Simulation summary

DFT (PBEsol) gives Ag$_{2}$RhCu (P4mm) (in the unit cell of Ir$_{2}$RhCu) an electron-phonon resistivity at 300 K of 11.6 micro-ohm cm.

DFT (PBEsol) gives cubic TiC (uniaxial strain ε = +0.75% along [001]) an electron-phonon resistivity at 300 K of 12.7 micro-ohm cm. Experiment gives unstrained TiC (NaCl type, Fm-3m) a resistivity of 60 μΩ cm.

r2SCAN meta-GGA predicts that ScNi$_{4}$Zn (F$\bar{4}$3m) has an electron-phonon resistivity at 300 K of 14.3 micro-ohm cm.

DFT (PBEsol) predicts that MoB (I41/amd) has an electron-phonon resistivity at 300 K of 13.2 micro-ohm cm. Experimentally, it has a resistivity of 45 μΩ cm (α, tetragonal).

r2SCAN meta-GGA predicts that Mg4LaSi3 (P4/mmm) has an electron-phonon resistivity at 300 K of 29.9 micro-ohm cm.

DFT (PBEsol) predicts that RuPtCuAl$_{3}$ (Amm2) has an electron-phonon resistivity at 300 K of 32.9 micro-ohm cm.

r2SCAN meta-GGA predicts that PdPt$_{3}$ (I4/mmm) has an electron-phonon resistivity at 300 K of 14.3 micro-ohm cm.

DFT (PBEsol) predicts that TiTaMo$_{6}$ (Amm2) has an electron-phonon resistivity at 300 K of 5.9 micro-ohm cm.

DFT (PBEsol) predicts that Nb2GaC (R3m) has an electron-phonon resistivity at 300 K of 17.7 micro-ohm cm.

r2SCAN meta-GGA gives Ti$_{2}$AgPdGa$_{2}$ (P$\bar{6}$m2) an electron-phonon resistivity at 300 K of 39.5 micro-ohm cm.

r2SCAN meta-GGA predicts that ZnLaNi$_{2}$As$_{2}$ (P$\bar{3}$m1) has an electron-phonon resistivity at 300 K of 72.7 micro-ohm cm.

DFT (PBEsol) gives K (Im$\bar{3}$m) ((001) plane strained biaxially by -2%) an electron-phonon resistivity at 300 K of 5.7 micro-ohm cm. As measured, unstrained K (Im-3m) has a resistivity of 7.2 μΩ cm (293 K).

DFT (PBEsol) predicts that CaLaAuIn (F$\bar{4}$3m) has an electron-phonon resistivity at 300 K of 51.6 micro-ohm cm.

DFT (PBEsol) gives BaMg$_{2}$PtSi (I4mm) an electron-phonon resistivity at 300 K of 22.8 micro-ohm cm.

DFT (PBEsol) predicts that YIr$_{2}$Al$_{3}$ (P6/mmm) has an electron-phonon resistivity at 300 K of 22.1 micro-ohm cm.

r2SCAN meta-GGA gives NbW2 (Fd-3m) (remark: doubtful: two programs disagree under PBEsol) an electron-phonon resistivity at 300 K of 76.4 micro-ohm cm.